Simulation summary

## β-gallia (C2/m), oxygen divacancy, O sites: CN = 3 to Ga, d_avg = 1.91 Å, and CN = 3 to Ga, d_avg = 1.87 Å, M = 1 μB (q = +1), 0 μB (q = 0), metastable at q = 0
DD-r2SCAN results
remark: one charge is never the lowest (negative U)
mass-weighted displacement ΔQ between the charge states (+1/0): 6.36 amu^½ Å
largest displacement of an atom between the charge states (+1/0): 0.69 Å

## indium gallium zinc oxide (P2/m), defect pair of a native O interstitial and a H interstitial defect, ordered-cation model, ground-state structure for each q
HSE06 hybrid DFT results
remark: it may have changed its form; not checked against measurements
change in formation energy at -2% biaxial strain in the (001) plane (charge -1, Fermi level at the valence band top): 440 meV

## reaction RuCp2(g) + 15 H2(g) → Ru(s) + 10 CH4(g)
CCSD(T) with measured sublimation enthalpies results
reaction enthalpy at 298 K: -10.17 eV

## reaction AlH(N(CH3)2)2* → Al(N(CH3)2)2* + H* on Al/Ni-terminated NiAl(110)
RPBE//rev-vdW-DF2 results
remark: this method puts whole depositions too far uphill
reaction energy (each species adsorbed separately): -0.06 eV

## α-cristobalite SiO2(101) with 4.9 single silanols per nm², band of the O-H stretch of hydrogen-bonded OH bonded to Si (2 modes per cell) at the reacting site before the step Hf-O-H* + ZrCl4 → Hf-O-ZrCl3* + HCl (earlier: HfCl4 binds at O-H and loses Cl as HCl, then H2O replaces the grafted group's Cl with OH, releasing HCl (three times)), 1.6 nm² cell
r2SCAN+rVV10 results
remark: such values missed their lab check in r2SCAN+rVV10
harmonic wavenumber (intensity-weighted mean): 3338 cm-1
harmonic wavenumber with D in place of H: 2438 cm-1

## isolated neutral Cr–Kr atom pair, lowest electronic state obtained, classical binary collision, repulsive part of the potential only, energy in the centre-of-mass frame
scalar-relativistic Hartree-Fock results
remark: not checked against measurements
momentum-transfer cross section (at 100 eV): 4.19 Å²
momentum-transfer cross section (at 300 eV): 2.49 Å²
momentum-transfer cross section (at 1000 eV): 1.28 Å²
momentum-transfer cross section (at 3000 eV): 0.627 Å²

## gas-phase reaction GeCl3(NEt2) → GeCl3(NHEt) + C2H4
transition-state theory on PBE0-D3(BJ) results
remark: not checked against measurements
log10 of the high-pressure rate constant in s⁻¹ (200 °C): -18.5
log10 of the high-pressure rate constant in s⁻¹ (300 °C): -12.9
log10 of the high-pressure rate constant in s⁻¹ (400 °C): -8.9

## AlH(Me-amd) adsorbed on the Cu(111) surface, Me-amd: N,N'-dimethylacetamidinate
RPBE//rev-vdW-DF2 results
remark: the same calculation in rev-vdW-DF2 missed its lab check
formation energy (against Al(s), CH4(g), NH3(g) and H2(g)): 4.21 eV